Calculations on the (001) facet of α-iron (11.3 Å thin film) with PBE yield a specific surface energy of 2.55 J m⁻². Experimentally, Fe (Im-3m) has a mean surface energy of 1.95 J/m² (in ultra high vacuum or helium). Calculations on Y4Pt4SnGe3 (No. 215) with r2SCAN yield a N(E) within ~0.4 eV of EF of 0.872 states/eV per atom. Calculations on WMo (No. 10) with PBEsol yield a lattice parameter a of 2.723 angstrom, a cell parameter along the b axis of 4.445 angstrom, a c-axis lattice parameter of 7.703 angstrom, a calculated density of 14.95 g/cm³, an average distance from each atom to its closest neighbor of 2.718 angstrom and a conventional unit cell angle β of 90.08 °. With rev-vdW-DF2, we obtain for the (110) facet of SnSiC2 (No. 122) (10.1 Å thin film) (remark: doubtful: it includes the strain energy of another functional's geometry) a specific surface energy of 2.57 J m⁻². With PBEsol, we obtain for the (110) surface of TiNbC2 (P4/mmm) (4.4 Å film) a specific surface energy of 1.94 J m⁻². With AM05, we obtain for CoPtRhCuAl8 (Cmmm) (remark: doubtful: it includes the strain energy of another functional's geometry) an alloy formation enthalpy from the Cmmm parent compounds CoRh2CuAl8 and CoPt2CuAl8 of 3.671 meV atom⁻¹. With PBEsol, we obtain for a neutral Va_Rh center in NdRh2Si2 (No. 139) (25-atom supercell) a N(E) within ~0.4 eV of EF of 0.483 states/eV per atom. Calculations on the (11-20) surface of wurtzite SiGe (P63mc) (9.8 Å film, hydrogen-capped) with RPBE yield an electron affinity χ of 3.10 eV. Calculations on the (11-20) facet of CoCu (No. 187) (4.9 Å thin film) with PBE (remark: doubtful: it includes the strain energy of another functional's geometry) yield a specific surface energy of 2.37 J m⁻². Calculations on an Ag_Pt center (site 2 of 4) in TiPtSi2 (No. 6) (1-in-8 replacement) with MACE-MPA-0 (machine-learned potential) yield an energy of substitution of 1.74 eV. Calculations on the (010) facet of GeC5Si2 (No. 8) (7.5 Å thin film) with LAK (remark: doubtful: it includes the strain energy of another functional's geometry) yield a specific surface energy of 2.55 J m⁻². Calculations on Pb2SnGeCl8 (No. 10) with SCAN (remark: doubtful) yield an orientationally averaged effective hole mass (harmonic average) of 1.536 m_e.